DFT results

With LAK on r2SCAN geometries, we obtain for an O atom (bonded to 2 Ga and 1 Zn; 3.60 Å from the defect) at an O vacancy (charge +2; the missing O was bonded to 3 Ga; nearest metals Ga at 1.9 Å, Ga at 2.8 Å, Ga at 2.9 Å, Ga at 3.1 Å and Ga at 3.6 Å) in amorphous oxide of Ga and Zn in the atomic ratio 5:1 (remark: such values missed their lab check; a learned potential made the glass; includes a lasting rearrangement of the glass) a C_Q(¹⁷O) of 4.57 MHz.
Calculations on an O atom (bonded to 4 Ga; 3.14 Å from the defect) at interstitial H (charge +1; as a hydroxyl; nearest metals Ga at 2.3 Å, Ga at 2.6 Å, Ga at 2.7 Å, Ga at 2.7 Å and Ga at 2.9 Å) in Ga2O3 (amorphous) with LAK on r2SCAN geometries (remark: such values missed their lab check; a learned potential made the glass) yield a C_Q(¹⁷O) of 1.63 MHz.
With r2SCAN with semicore states, we obtain for an O atom (bonded to 1 Ga and 2 Zn at 1.81 to 2.00 Å) in amorphous oxide of Ga and Zn in the atomic ratio 1:2 (quenched sample no. 5, free of defects) (remark: such values missed their lab check; a learned potential made the glass; the sign means little, as η is near 1) a C_Q(¹⁷O) of -4.84 MHz.
With r2SCAN, we obtain for an O atom (bonded to 1 In and 3 Zn; 3.27 Å from the defect) at an O vacancy (charge 0; the missing O was bonded to 1 In and 2 Zn; nearest metals Zn at 1.6 Å, Zn at 1.6 Å, In at 1.9 Å, Zn at 3.3 Å and Zn at 3.4 Å) in amorphous oxide of In and Zn in the atomic ratio 1:2 (remark: such values missed their lab check; a learned potential made the glass) a C_Q(¹⁷O) of -2.20 MHz and an EFG tensor asymmetry of 0.75.